Computed values

Within r²SCAN, orthorhombic SrCuV2O7 [Pnma] is found to have an electron band mass of 8.20 m0. Within r²SCAN, monoclinic Sr2Ac3PaN6 [C2/m] is found to have an electron band mass of 0.70 m0. trigonal Na2Pd(OH)6 [P-3] was studied in r2SCAN+rVV10, where its size of the O NMR quadrupolar coupling CQ equals 8.10 MHz, its highest O NQR frequency equals 2.27 MHz, its Vzz(H) equals 3.70 ×10²¹ V/m², its asymmetry parameter η of the H EFG tensor equals 0.08, its size of the H NMR quadrupolar coupling CQ equals 0.256 MHz and its highest H NQR frequency equals 0.197 MHz. Within r²SCAN, orthorhombic CuMnSnSe4 [Imma] is found to have a Cu–Se nearest-neighbor distance of 2.39 Å, a Mn–Se nearest-neighbor distance of 2.60 Å and a Sn–Se nearest-neighbor distance of 2.69 Å. orthorhombic Pr2Al3Ge4 [Cmce] was studied in r²SCAN, where its unscreened Drude plasma frequency ħω_p equals 3.50 eV, its lowest of the three principal unscreened plasma energies equals 2.11 eV, its position of the lowest plasmon resonance equals 15.12 eV, its absorptance averaged over the solar spectrum in the opaque limit equals 37 %, its light transmittance τv of a 10 nm layer equals 13 % and its spectral width of the hyperbolic regime equals 0.00 eV. monoclinic Ca2Rh3Ir3B4 [P2/m] was studied in r²SCAN, where its small-sphere absorption in water over the 400–700 nm range equals 15 μm²/μm³ and its small-sphere absorption in water over the 700–1350 nm range equals 7.2 μm²/μm³. rhombohedral Co3Ni [R-3m] was studied in r²SCAN, where its real permittivity ε′ at 633 nm equals -12 and its imaginary part of the dielectric function at 633 nm equals 21. monoclinic Pd6PtAu2 [C2/m] was studied in r²SCAN, where its average Bader charge of Pd equals 0.07 e, its average Bader charge of Pt equals -0.20 e and its average Bader charge of Au equals -0.11 e. monoclinic CuAu6Zn2 [C2/m] was studied in r²SCAN, where its unscreened Drude plasma frequency ħω_p equals 7.69 eV, its lowest of the three principal unscreened plasma energies equals 7.02 eV, its quasi-static Q_LSPR (−ε1/ε2) at 633 nm equals 3.1, its absorptance averaged over the solar spectrum in the opaque limit equals 20 %, its light transmittance τv of a 10 nm layer equals 48 % and its spectral width of the hyperbolic regime equals 0.00 eV. FeSbS [Pbca] was studied in r²SCAN, where its per-atom electron population of the occupied Fe(3d) states equals 7.0, its Fe 3d-band center vs. VBM (occupied states) equals -1.51 eV, its per-atom electron population of the occupied Sb(5s) states equals 1.7, its Sb 5s-band center vs. VBM (occupied states) equals -9.15 eV, its per-atom electron population of the occupied Sb(5p) states equals 3.1 and its Sb 5p-band center vs. VBM (occupied states) equals -3.41 eV. Within r²SCAN, hexagonal HfRuSi [P-62m] is found to have a small-sphere absorption in water over the 400–700 nm range of 10 μm²/μm³ and a small-sphere absorption in water over the 700–1350 nm range of 5.1 μm²/μm³. Within HSE06, MnCr2O8 [P-3] is found to have a calculated energy gap of 2.79 eV. orthorhombic CuAg6Au5 [Immm] was studied in r²SCAN, where its electronic density of states N(EF) with SO coupling equals 0.27 per eV per atom. rhombohedral BaPdAg2In4 [R-3m] was studied in r²SCAN, where its size of the Pd NMR quadrupolar coupling CQ equals 26.7 MHz, its highest Pd NQR frequency equals 8.02 MHz, its Vzz(Ag) equals 0.96 ×10²¹ V/m² and its asymmetry parameter η of the Ag EFG tensor equals 0.00. Within r²SCAN, tetragonal LaRh2PtB [P4/mmm] is found to have an unscreened Drude plasma frequency ħω_p of 2.58 eV, a lowest of the three principal unscreened plasma energies of 2.12 eV, a position of the lowest plasmon resonance of 13.42 eV, an absorptance averaged over the solar spectrum in the opaque limit of 48 %, a light transmittance τv of a 10 nm layer of 18 % and a spectral width of the hyperbolic regime of 0.00 eV. MgZn2-type Cu2Cd was studied in r²SCAN, where its interband contribution to ε2 at 0.5 eV equals 98, its interband contribution to ε2 at 0.75 eV equals 46, its interband contribution to ε2 at 1 eV equals 43, its interband contribution to ε2 at 1.25 eV equals 31, its interband contribution to ε2 at 1.5 eV equals 14 and its interband contribution to ε2 at 2 eV equals 8.1. Within r2SCAN+SOC, alpha-Rh2O3 is found to have a SOC-induced valence-band spin splitting of 0.00 meV, a spin-splitting parameter α of the valence band of 0.00 eV Å, a spin-splitting energy ΔE (CB) of 0.00 meV and a conduction-band spin-splitting coefficient α of 0.00 eV Å. Within r2SCAN+rVV10, monoclinic CsKTiSeS2 [C2/m] is found to have a Vzz(Se) of 4.37 ×10²¹ V/m² and an asymmetry parameter η of the Se EFG tensor of 0.62. monoclinic Al(NH3)2Br3 [C2/m] was studied in r2SCAN+rVV10, where its mh* (∥ b) equals 1.5 m0 and its mh* normal to the bc plane equals 1.8 m0. orthorhombic KHCO2 [Cmcm] was studied in r²SCAN, where its m*_DOS (electrons) equals 2.1 m0, its Nc at room temperature equals 7.4e+19 per cm³, its spacing of the two lowest CBs equals 0.64 eV, its valence-band hole effective mass equals 3.5 m0, its m*_DOS,h equals 3.8 m0 and its effective DOS Nv (T = 300 K) equals 1.8e+20 per cm³. Fe2PdPt8 [C2/m] was studied in r²SCAN, where its formation enthalpy equals -0.21 eV per atom. Heusler Pd2HfAl [Fm-3m] was studied in r²SCAN, where its interband contribution to ε2 at 3 eV equals 8.5 and its interband contribution to ε2 at 5 eV equals 10. cubic WCr4Pt [F-43m] was studied in r²SCAN, where its Vzz(W) equals -1.01 ×10²¹ V/m², its asymmetry parameter η of the W EFG tensor equals 0.00, its Vzz(Cr) equals -3.02 ×10²¹ V/m², its asymmetry parameter η of the Cr EFG tensor equals 0.12, its size of the Cr NMR quadrupolar coupling CQ equals 11.0 MHz and its highest Cr NQR frequency equals 5.50 MHz. tetragonal La2AgBi [P4/mmm] was studied in r2SCAN+rVV10, where its N(EF) equals 0.63 per eV per atom. Li7In2 [P-3m1] was studied in r²SCAN, where its interband contribution to ε2 at 0.5 eV equals 44, its interband contribution to ε2 at 0.75 eV equals 22, its interband contribution to ε2 at 1 eV equals 23, its interband contribution to ε2 at 1.25 eV equals 17, its interband contribution to ε2 at 1.5 eV equals 8.7 and its interband contribution to ε2 at 2 eV equals 3.4. rock-salt LuBi [Fm-3m] was studied in r2SCAN+rVV10, where its average Bader volume of Lu equals 16.8 Å³ and its average Bader volume of Bi equals 41.8 Å³. tetragonal Zr2Pt2In [P42/mnm] was studied in r²SCAN, where its L* value equals 78, its a* coordinate in CIELAB color space equals -1, its CIE b* equals 1 and its CIELAB chroma C* equals 1. monoclinic Sr2PdTiO6 [P21/c] was studied in r2SCAN shifted to the HSE06 gap, where its refractive index for 589 nm light polarised parallel to the b-axis equals 2.76, its refractive index at 589 nm nearly parallel to a* equals 2.77 and its refractive index n for 589 nm light polarised at 10° to the c axis equals 2.78. monoclinic Rb2Sc2ZrTe6 [C2/m] was studied in r2SCAN shifted to the HSE06 gap+SOC, where its calculated offset of the absorption onset above the band gap equals 0.50 eV, its absorption threshold for vertical transitions at α = 10 μm⁻¹ equals 1.77 eV, its absorption coefficient at 589 nm from direct transitions equals 23 per μm and its ideal solar cell efficiency for a 0.5 μm thick absorber with direct absorption only equals 15.4 %. monoclinic KCaSnCl5 [C2/c] was studied in r2SCAN+rVV10, where its Sn–Cl nearest-neighbor distance equals 2.59 Å, its Ca–Cl nearest-neighbor distance equals 2.74 Å and its K–Cl nearest-neighbor distance equals 3.15 Å. tetragonal CeAl4C4 [I4/m] was studied in r2SCAN shifted to the HSE06 gap, where its static refractive index n(0) equals 3.75, its ε∞ equals 14.1, its optical constant n at 589 nm equals 3.59, its zero-frequency electronic birefringence Δn(0) equals 0.049, its birefringence at 589 nm equals 0.079 and its absorption threshold for vertical transitions at α = 1 μm⁻¹ equals 1.10 eV. Within r²SCAN, Hf3AuIn2 [P4/mmm] is found to have a per-atom electron population of the occupied In(5p) states of 2.3 and a centroid of the occupied In 5p PDOS (EF = 0) of -3.18 eV.